Relaxed structures from a DFT study of Sn on Si's site at the Si core of the 90° Shockley partial in SiC (F-43m)

They can include metastable forms and reference structures, such as a clean host or a free molecule. Learned potentials proposed many of the starting structures, and made any amorphous part.

The defect in the dipole's cell (C288Si287Sn, charge +2), relaxed in r2SCAN:
576
Lattice="15.0888 -15.1411 0.0158 16.9147 15.1411 -0.0209 0 0 12.3218" pbc="T T T"
Si 17.459 -12.278 0.016
Si 13.836 -9.778 0.009
C 8.443 -7.888 0.016
Si 15.608 -7.253 0.006
Si 20.907 -7.245 0.005
C 15.644 -5.363 0.004
C 20.928 -5.377 0.007
Si 22.701 -4.779 0.024
Si 6.591 -4.73 0.011
Si 17.433 -4.734 0.003
C 22.753 -2.897 0.024
C 27.848 -2.913 0.006
C 6.509 -2.842 0.009
Si 2.883 -2.208 0.009
Si 8.303 -2.21 0.017
C 2.656 -0.311 0.013
C 16.276 2.212 -0.003
C 27.271 2.157 0.003
C 5.888 2.255 0.007
C 11.071 2.362 -0.002
Si 18.082 2.842 -0.007
Si 29.045 2.829 -0.008
Si 12.835 2.911 0.003
Si 7.586 2.994 -0.004
C 18.153 4.732 0
C 23.55 4.678 0.028
C 7.576 4.827 -0.005
C 12.87 4.773 0.007
Si 19.95 5.349 0.004
Si 25.352 5.323 0.004
Si 9.351 5.414 -0.001
Si 14.637 5.384 0.004
C 19.965 7.247 0.001
C 9.343 7.258 0.002
C 14.639 7.26 0.006
Si 11.11 7.866 0.022
Si 16.404 7.89 0
Si 21.752 7.872 0.006
C 11.084 9.723 0.048
C 16.367 9.777 -0.005
C 21.725 9.775 -0.004
Si 12.83 10.361 0.005
Si 18.129 10.406 -0.008
C 18.039 12.301 -0.019
Si 6.017 0.368 0.105
Si 10.918 0.524 0.101
Si 23.545 2.752 0.064
Si 24.524 -2.32 0.17
C 7.717 -0.393 0.154
C 25.058 -0.498 0.605
C 26.592 -0.491 1.314
Si 8.779 0.518 1.317
C 13.057 -12.936 1.543
Si 14.814 -12.294 1.548
C 14.742 -10.406 1.547
C 20.032 -10.361 1.538
Si 16.505 -9.768 1.548
C 11.131 -7.889 1.546
C 16.493 -7.884 1.545
C 21.774 -7.865 1.548
Si 12.93 -7.256 1.547
Si 18.262 -7.249 1.545
C 12.965 -5.352 1.545
C 18.293 -5.369 1.543
C 7.549 -5.31 1.548
Si 9.37 -4.689 1.522
Si 14.772 -4.73 1.544
Si 20.067 -4.749 1.547
C 20.149 -2.867 1.539
C 9.414 -2.763 1.479
C 14.875 -2.836 1.544
Si 11.33 -2.163 1.526
Si 16.697 -2.205 1.537
C 22.171 -0.381 1.488
C 16.931 -0.318 1.522
Si 13.491 0.338 1.548
Si 18.761 0.311 1.496
Si 30.176 0.313 1.504
C 3.259 2.231 1.537
C 13.646 2.224 1.541
C 18.96 2.199 1.527
C 8.457 2.332 1.498
Si 20.796 2.802 1.532
Si 4.975 2.917 1.535
Si 15.43 2.853 1.54
Si 10.215 2.966 1.541
C 15.496 4.738 1.542
C 20.846 4.706 1.542
C 26.246 4.663 1.538
C 10.223 4.806 1.545
Si 6.692 5.429 1.528
Si 11.997 5.393 1.548
Si 17.278 5.368 1.54
C 22.667 7.245 1.548
C 17.291 7.258 1.54
Si 13.752 7.879 1.548
Si 19.07 7.885 1.54
C 13.716 9.753 1.548
C 19.039 9.782 1.535
Si 15.464 10.396 1.535
Si 20.816 10.416 1.536
C 15.374 12.282 1.521
Si 17.111 12.928 1.52
C 16.901 14.821 1.507
Si 11.132 -9.808 1.55
Si 23.547 -7.279 1.556
Si 7.544 -7.246 1.56
C 23.543 -5.437 1.561
Si 25.293 -4.83 1.626
C 3.817 -2.825 1.557
Si 21.925 -2.269 1.553
Si 26.966 -2.326 1.554
Si 5.591 -2.16 1.573
C 5.267 -0.268 1.64
C 11.717 -0.29 1.573
Si 3.451 0.346 1.581
Si 26.27 2.724 1.55
Si 22.655 5.321 1.567
C 11.991 7.25 1.558
C 25.264 -2.99 1.715
C 24.386 2.106 1.655
Si 23.92 0.232 1.868
Si 8.604 -2.12 3.042
C 9.135 -0.284 2.962
C 29.284 -0.336 3.006
Si 21.341 0.269 3.018
Si 27.402 0.265 2.96
Si 7.575 2.968 3.042
C 15.714 -12.926 3.088
Si 17.456 -12.28 3.094
C 12.053 -10.425 3.087
C 17.395 -10.4 3.089
Si 13.834 -9.783 3.086
Si 19.145 -9.752 3.087
C 8.444 -7.892 3.096
C 13.825 -7.888 3.085
C 19.132 -7.885 3.086
Si 15.608 -7.255 3.085
Si 20.893 -7.261 3.087
Si 10.239 -7.245 3.086
C 15.645 -5.366 3.083
C 20.902 -5.409 3.088
C 10.26 -5.316 3.077
Si 22.669 -4.838 3.094
Si 6.651 -4.652 3.092
Si 12.082 -4.71 3.086
Si 17.432 -4.735 3.083
C 22.676 -3.015 3.09
C 27.85 -2.901 3.101
C 12.161 -2.804 3.091
C 17.533 -2.848 3.079
C 6.646 -2.668 3.089
Si 2.856 -2.206 3.087
Si 14.025 -2.193 3.087
Si 19.326 -2.222 3.077
C 2.601 -0.312 3.089
C 14.282 -0.308 3.1
C 19.544 -0.335 3.055
Si 0.809 0.323 3.071
Si 16.103 0.326 3.079
Si 10.89 0.357 3.113
C 11.023 2.243 3.069
C 16.285 2.212 3.076
C 21.659 2.155 3.095
C 27.247 2.162 3.063
C 5.825 2.354 3.074
Si 18.09 2.841 3.072
Si 29.033 2.817 3.058
Si 12.801 2.864 3.081
C 12.849 4.74 3.085
C 18.16 4.734 3.078
C 23.547 4.677 3.128
C 7.579 4.814 3.054
Si 25.353 5.319 3.086
Si 9.345 5.414 3.081
Si 14.624 5.367 3.083
Si 19.958 5.354 3.081
C 14.63 7.246 3.085
C 9.339 7.26 3.085
C 19.977 7.261 3.079
Si 11.11 7.855 3.104
Si 16.397 7.882 3.08
Si 21.771 7.895 3.084
C 11.092 9.704 3.13
C 16.359 9.769 3.076
C 21.763 9.824 3.074
Si 12.828 10.362 3.094
Si 18.121 10.4 3.072
C 18.021 12.291 3.063
Si 14.466 12.917 3.053
Si 6 0.502 3.212
Si 23.534 2.753 3.185
Si 24.357 -2.344 3.267
C 23.844 -0.512 3.731
Si 8.102 0.515 4.259
C 22.304 -0.5 4.404
C 26.737 -0.38 4.546
C 13.039 -12.939 4.622
Si 14.804 -12.298 4.626
C 14.735 -10.409 4.629
C 20.03 -10.361 4.635
Si 11.151 -9.788 4.629
Si 16.501 -9.77 4.628
C 11.143 -7.882 4.623
C 16.489 -7.886 4.627
C 21.777 -7.873 4.626
Si 12.936 -7.253 4.624
Si 18.258 -7.252 4.626
Si 23.547 -7.274 4.64
Si 7.544 -7.245 4.635
C 12.972 -5.354 4.62
C 18.287 -5.375 4.626
C 23.544 -5.423 4.646
C 7.551 -5.309 4.63
Si 20.06 -4.761 4.625
Si 9.367 -4.681 4.626
Si 14.776 -4.731 4.623
C 20.134 -2.89 4.621
C 3.805 -2.836 4.619
C 14.882 -2.84 4.621
C 9.406 -2.745 4.628
Si 21.906 -2.325 4.611
Si 26.96 -2.271 4.631
Si 5.568 -2.155 4.62
Si 16.699 -2.205 4.619
C 16.932 -0.319 4.617
Si 3.406 0.336 4.634
Si 13.452 0.342 4.646
Si 18.741 0.316 4.601
Si 30.146 0.309 4.569
C 3.253 2.229 4.621
C 13.642 2.223 4.622
C 18.948 2.204 4.616
C 8.44 2.322 4.562
Si 15.43 2.85 4.617
Si 20.777 2.817 4.62
Si 26.341 2.803 4.636
Si 4.972 2.917 4.619
Si 10.199 2.914 4.602
C 15.495 4.736 4.621
C 20.84 4.717 4.626
C 26.282 4.706 4.62
C 10.216 4.773 4.612
Si 22.648 5.333 4.648
Si 6.696 5.414 4.602
Si 11.988 5.378 4.627
Si 17.278 5.365 4.619
C 11.987 7.24 4.639
C 17.29 7.255 4.619
C 22.665 7.253 4.629
Si 13.749 7.87 4.627
Si 19.07 7.881 4.619
C 13.716 9.743 4.627
C 19.036 9.777 4.612
Si 15.461 10.395 4.614
Si 20.812 10.412 4.611
C 15.368 12.284 4.601
Si 17.104 12.928 4.599
C 16.881 14.822 4.581
Si 25.302 -4.821 4.684
C 25.279 -2.971 4.739
Si 11.302 -2.16 4.651
C 5.151 -0.286 4.668
C 11.601 -0.273 4.693
C 24.56 2.14 4.74
Si 24.989 0.259 4.953
C 7.802 -0.295 5.949
Si 21.514 0.26 6.047
C 10.275 -5.343 6.149
Si 8.317 -2.158 6.09
C 19.631 -0.338 6.101
C 29.363 -0.34 6.126
Si 27.567 0.263 6.081
Si 6.038 0.362 6.142
C 21.69 2.156 6.137
C 5.878 2.253 6.141
Si 7.589 2.948 6.106
C 7.579 4.796 6.134
Si 9.347 5.399 6.149
C 18.028 12.295 6.143
Si 14.47 12.907 6.142
C 15.711 -12.927 6.17
Si 17.453 -12.278 6.166
C 12.056 -10.417 6.172
C 17.396 -10.396 6.17
Si 13.836 -9.778 6.171
Si 19.146 -9.74 6.165
C 8.445 -7.89 6.175
C 13.824 -7.883 6.168
C 19.139 -7.871 6.168
Si 10.243 -7.255 6.163
Si 15.607 -7.253 6.168
Si 20.906 -7.246 6.165
C 15.644 -5.363 6.166
C 20.927 -5.377 6.169
Si 22.7 -4.78 6.184
Si 6.599 -4.715 6.166
Si 12.092 -4.725 6.161
Si 17.432 -4.733 6.165
C 22.753 -2.897 6.184
C 27.846 -2.915 6.168
C 6.522 -2.816 6.157
C 12.194 -2.829 6.16
C 17.536 -2.845 6.161
Si 2.867 -2.209 6.164
Si 14.037 -2.2 6.162
Si 19.337 -2.219 6.153
C 2.604 -0.316 6.177
C 14.295 -0.315 6.164
Si 0.795 0.323 6.157
Si 16.098 0.324 6.152
C 16.279 2.212 6.159
C 27.27 2.156 6.166
C 11.077 2.352 6.153
Si 18.083 2.842 6.155
Si 23.545 2.752 6.225
Si 29.044 2.828 6.154
Si 12.833 2.907 6.158
C 18.154 4.732 6.161
C 23.55 4.678 6.188
C 12.869 4.769 6.167
Si 25.353 5.322 6.163
Si 14.634 5.382 6.163
Si 19.951 5.35 6.164
C 9.34 7.248 6.16
C 19.966 7.249 6.162
C 14.637 7.257 6.166
Si 11.106 7.859 6.181
Si 16.402 7.887 6.16
Si 21.755 7.877 6.165
C 11.082 9.719 6.208
C 16.363 9.774 6.155
C 21.73 9.782 6.154
Si 12.828 10.358 6.166
Si 18.125 10.403 6.151
Si 24.523 -2.321 6.331
Si 10.924 0.508 6.269
C 25.058 -0.499 6.766
Si 8.806 0.522 7.257
C 26.591 -0.492 7.476
C 9.405 -2.767 7.598
C 22.171 -0.381 7.649
C 8.46 2.322 7.628
C 13.057 -12.936 7.707
Si 14.814 -12.293 7.71
C 14.741 -10.406 7.71
C 20.039 -10.374 7.699
Si 11.131 -9.808 7.713
Si 16.505 -9.768 7.709
C 11.131 -7.89 7.709
C 16.492 -7.884 7.708
C 21.777 -7.876 7.702
Si 12.93 -7.257 7.709
Si 23.547 -7.283 7.711
Si 7.544 -7.249 7.716
Si 18.262 -7.249 7.708
C 12.965 -5.354 7.709
C 18.292 -5.369 7.706
C 23.542 -5.44 7.72
C 7.549 -5.315 7.701
Si 9.367 -4.69 7.662
Si 14.772 -4.731 7.707
Si 20.067 -4.749 7.708
C 20.148 -2.867 7.701
C 3.82 -2.826 7.709
C 14.877 -2.837 7.708
Si 21.924 -2.27 7.714
Si 26.965 -2.327 7.715
Si 5.601 -2.191 7.71
Si 11.332 -2.168 7.68
Si 16.698 -2.204 7.7
C 5.311 -0.293 7.721
C 11.741 -0.3 7.726
C 16.936 -0.318 7.686
Si 3.429 0.348 7.696
Si 13.505 0.335 7.713
Si 18.764 0.311 7.659
Si 30.172 0.312 7.672
C 3.269 2.229 7.693
C 13.645 2.223 7.701
C 18.961 2.199 7.689
Si 26.27 2.724 7.712
Si 20.797 2.802 7.693
Si 4.989 2.908 7.656
Si 15.431 2.853 7.7
Si 10.211 2.963 7.679
C 15.496 4.738 7.703
C 20.847 4.706 7.703
C 26.245 4.662 7.699
C 10.222 4.804 7.701
Si 22.655 5.32 7.727
Si 6.699 5.416 7.67
Si 11.995 5.391 7.705
Si 17.278 5.367 7.701
C 11.99 7.249 7.718
C 22.667 7.245 7.708
C 17.291 7.258 7.701
Si 13.751 7.878 7.708
Si 19.07 7.884 7.699
C 13.715 9.752 7.709
C 19.039 9.782 7.694
Si 15.463 10.396 7.696
Si 20.816 10.413 7.691
C 15.373 12.282 7.684
Si 17.109 12.927 7.682
C 16.895 14.821 7.679
Si 25.292 -4.832 7.786
C 24.386 2.106 7.816
C 25.263 -2.991 7.876
Si 23.92 0.232 8.029
C 9.054 -0.346 8.927
Si 27.401 0.265 9.123
C 15.724 -12.926 9.249
C 12.053 -10.424 9.25
C 17.401 -10.401 9.249
Si 13.834 -9.782 9.248
Si 19.152 -9.758 9.246
C 13.824 -7.887 9.248
C 19.136 -7.891 9.247
Si 15.608 -7.255 9.247
Si 20.897 -7.267 9.244
Si 10.235 -7.24 9.246
C 15.645 -5.366 9.246
C 20.904 -5.414 9.247
C 10.252 -5.303 9.235
Si 6.649 -4.674 9.245
Si 12.079 -4.71 9.247
Si 17.432 -4.735 9.245
C 17.534 -2.848 9.241
C 6.643 -2.702 9.234
Si 2.871 -2.211 9.245
Si 8.574 -2.168 9.155
Si 14.024 -2.193 9.249
Si 19.326 -2.222 9.238
C 2.646 -0.309 9.248
C 19.545 -0.335 9.217
C 29.282 -0.336 9.171
Si 0.819 0.326 9.232
Si 16.108 0.326 9.243
Si 21.341 0.269 9.179
Si 10.889 0.367 9.209
C 16.284 2.212 9.238
C 27.246 2.163 9.224
C 5.861 2.31 9.229
C 11.007 2.251 9.225
Si 18.09 2.841 9.233
Si 29.033 2.818 9.22
Si 12.8 2.867 9.236
Si 7.61 2.969 9.171
C 12.848 4.743 9.245
C 18.159 4.734 9.238
C 7.579 4.81 9.207
Si 25.353 5.319 9.246
Si 9.35 5.419 9.234
Si 14.625 5.369 9.242
Si 19.957 5.353 9.242
C 14.631 7.249 9.246
C 9.339 7.263 9.244
C 19.976 7.26 9.239
Si 16.399 7.883 9.24
Si 21.77 7.89 9.244
C 16.363 9.772 9.236
C 21.76 9.818 9.233
Si 18.125 10.403 9.232
C 18.032 12.297 9.223
Si 14.466 12.918 9.215
Si 17.465 -12.276 9.25
C 8.442 -7.891 9.255
Si 22.67 -4.84 9.254
C 22.676 -3.017 9.25
C 27.85 -2.9 9.262
C 12.156 -2.805 9.254
C 14.29 -0.307 9.264
Si 5.813 0.503 9.252
C 21.659 2.155 9.256
Si 23.534 2.753 9.346
C 23.547 4.677 9.288
Si 11.112 7.858 9.263
C 11.092 9.706 9.29
Si 12.829 10.363 9.255
Si 24.357 -2.345 9.428
C 23.844 -0.512 9.892
C 22.305 -0.501 10.565
C 26.735 -0.379 10.707
Si 30.152 0.31 10.729
Sn 8.39 0.449 10.704
C 16.897 14.824 10.741
C 13.044 -12.938 10.781
Si 14.809 -12.297 10.787
C 14.738 -10.409 10.789
C 20.044 -10.373 10.792
Si 11.15 -9.785 10.79
Si 16.503 -9.771 10.789
C 11.141 -7.876 10.784
C 16.49 -7.887 10.787
C 21.78 -7.873 10.786
Si 12.935 -7.251 10.786
Si 18.26 -7.253 10.785
Si 23.55 -7.271 10.801
Si 7.544 -7.249 10.796
C 12.969 -5.352 10.782
C 18.288 -5.376 10.785
C 23.545 -5.422 10.807
C 7.546 -5.313 10.791
Si 20.061 -4.763 10.785
Si 25.303 -4.819 10.845
Si 9.357 -4.675 10.789
Si 14.775 -4.731 10.784
C 20.135 -2.891 10.782
C 3.824 -2.827 10.781
C 14.881 -2.84 10.783
C 9.376 -2.713 10.794
Si 21.907 -2.326 10.772
Si 26.961 -2.27 10.792
Si 5.606 -2.199 10.778
Si 11.289 -2.162 10.806
Si 16.699 -2.205 10.781
C 5.313 -0.29 10.812
C 11.559 -0.266 10.823
C 16.933 -0.319 10.78
Si 18.742 0.315 10.763
Si 3.429 0.358 10.792
Si 13.447 0.35 10.796
C 3.275 2.234 10.779
C 13.634 2.228 10.781
C 18.948 2.204 10.777
C 8.454 2.498 10.759
Si 20.777 2.816 10.781
Si 26.341 2.804 10.797
Si 4.997 2.911 10.805
Si 15.429 2.852 10.777
Si 10.235 2.977 10.77
C 15.494 4.738 10.782
C 20.839 4.717 10.787
C 26.281 4.708 10.782
C 10.234 4.815 10.775
Si 22.648 5.332 10.809
Si 6.705 5.416 10.765
Si 12.003 5.399 10.789
Si 17.278 5.366 10.779
C 11.995 7.254 10.8
C 17.291 7.257 10.78
C 22.664 7.251 10.79
Si 13.756 7.879 10.788
Si 19.071 7.882 10.78
C 13.721 9.749 10.788
C 19.04 9.781 10.772
Si 15.466 10.399 10.775
Si 20.818 10.409 10.773
C 15.375 12.289 10.761
Si 17.113 12.93 10.761
C 25.279 -2.97 10.9
C 24.559 2.14 10.901
Si 24.989 0.259 11.114
Si 21.514 0.259 12.208
Si 27.568 0.264 12.24
C 15.718 -12.926 12.326
C 12.057 -10.416 12.331
C 17.401 -10.397 12.328
Si 19.15 -9.74 12.328
C 13.824 -7.883 12.328
C 19.141 -7.871 12.324
Si 10.241 -7.249 12.325
C 10.269 -5.33 12.314
Si 12.088 -4.719 12.322
C 12.185 -2.82 12.318
C 17.537 -2.845 12.321
Si 14.031 -2.199 12.321
Si 19.337 -2.22 12.313
C 14.279 -0.312 12.319
C 19.632 -0.338 12.262
C 29.365 -0.339 12.283
Si 0.816 0.326 12.312
Si 16.092 0.325 12.31
C 21.69 2.156 12.298
Si 14.472 12.909 12.302
